r²SCAN+rVV10 gives cubic Mo (110)/hexagonal YCuO2 (10-10) (remark: this method failed a lab check: work of separation) an ideal work of separation (W_sep) of 1.68 J/m².

r²SCAN+rVV10 predicts that cubic NiO (100)/tetragonal LaCuOS (001) has an ideal work of separation (W_sep) of 1.29 J/m², a shortest interfacial contact distance of 2.08 angstrom and an interface dipole potential step ΔV of -0.499 eV.

r²SCAN+rVV10 gives monolayer PdSe2 stacked on monolayer WTeS an interlayer adhesion energy of 16.0 meV/Å^2, an interlayer distance of 3.25 angstrom and a potential step due to the interface dipole of -0.0247 eV.

r²SCAN+rVV10 with HSE06 band edges gives the cubic MgO (100)/cubic RbGeI3 (100) heterojunction a band offset VBM(MgO) − VBM(RbGeI3) of -3.43 eV and a band offset CBM(MgO) − CBM(RbGeI3) of 2.90 eV.